First-principles data

## MgNiIn₅ (#123)
r2SCAN results
principal EFG component V_zz at the Mg site: 0.67 ×10²¹ V/m²
(V_xx − V_yy)/V_zz at the Mg site: 0.00
Mg quadrupolar coupling constant C_Q (absolute value): 3.23 MHz
highest ν_NQR(Mg): 0.970 MHz
principal EFG component V_zz at the Ni site: -0.41 ×10²¹ V/m²
(V_xx − V_yy)/V_zz at the Ni site: 0.00

## K2Li2TiS4 (P42/mcm)
r2SCAN + SOC results
VB spin splitting: 0.00 meV
valence-band spin-splitting constant: 0.00 eV Å
conduction-band spin splitting Δ_c: 0.00 meV
conduction band spin splitting parameter α_c: 0.00 eV Å

## Tl₂Zr(AsO₄)₂ (#147)
r2SCAN results
bulk modulus B: 41 GPa

## NaAgTcF₆ (#163)
r2SCAN results
energy separation to the next valence band of the same spin: 0.00 eV

## CaZn₂GaAl (#44)
r2SCAN results
λ_dip (reflectance): 420 nm
reflectance R(λ_dip): 51 %

## Hf2Cu3Au (P4mm)
r2SCAN results
product of resistivity and electron mean free path along the least favourable axis: 34.2 ×10⁻¹⁶ Ω m²
spin polarization of the current: -8 %

## Sc₄RuIn (#15)
r2SCAN results
plasma energy ħω_p: 2.11 eV
RMS Fermi velocity: 2.00 ×10⁵ m/s
ρ·λ: 24.1 ×10⁻¹⁶ Ω m²
smallest principal plasma frequency: 1.96 eV
maximum plasma energy ħω_p: 2.35 eV
resistivity scaling figure of merit ρλ for the best axis: 20.1 ×10⁻¹⁶ Ω m²

## CaZr(AsO4)2 (C2/m)
r2SCAN shifted to the HSE06 gap results
photon energy hν at the 1 per micron onset of direct absorption: 6.05 eV
computed energy difference ΔE (absorption onset minus band gap): 1.10 eV
photon energy hν at the 10 per micron onset of direct absorption: 6.47 eV
direct optical absorption coefficient α at λ = 589 nm: 0.00 per μm
photovoltaic efficiency limit of a 0.5 μm film from direct optical transitions: 0.0 %

## TaNbRhCu (#47)
r2SCAN results
average Bader charge of Ta: 0.86 e
average Bader charge of Nb: 0.81 e
average Bader charge of Rh: -1.16 e
average Bader charge of Cu: -0.52 e

## GaAl₂N₃ (#8)
r2SCAN + SOC results
VB spin splitting: 1 meV
valence-band spin-splitting constant: 0.14 eV Å
conduction-band spin splitting Δ_c: 0.00 meV

## Ag₃RuF₇ (#8)
r2SCAN results
average QTAIM atomic volume of Ag: 18.7 Å3
average QTAIM atomic volume of Ru: 10.8 Å3
average QTAIM atomic volume of F: 12.1 Å3

## Ra₂AlCmO₅ (#11)
r2SCAN shifted to the HSE06 gap results
static refractive index n(0): 1.92
optical dielectric constant: 3.70
index of refraction n for 589 nm light: 1.96
optical anisotropy Δn in the long-wavelength limit: 0.039
double refraction for 589 nm light: 0.042
V_d: 39